- amorphous SiO2 with 4.1 OH per nm², carrying the product of Ru(chd)(CO)3 → Ru(chd)(CO)2* + CO, reaction Ru(chd)(CO)2* + H2 → Ru(chd)(CO)(H2)* + CO (with the co-reactant's H-H bond parted), 1.45 nm² cell: r2SCAN+rVV10 (remark: one patch of a glass that a learned potential made; the precursor's own reaction is doubtful; the slab has a lower form) length of the new Ru-H bond in the product 1.56 Å
- Ru(dmbd)(CO)2* on a-Al2O3 (7.2 OH per nm²), formed via Ru(dmbd)(CO)3 → Ru(dmbd)(CO)2* + CO, reaction Ru(dmbd)(CO)2* + H2 → Ru(dmbd)(CO)(H2)* + CO (with the co-reactant's H-H bond parted), lateral cell area: 1.11 nm²: r2SCAN+rVV10 (remark: one patch of a glass that a learned potential made; the slab has a lower form) length of the new Ru-H bond in the product 1.57 Å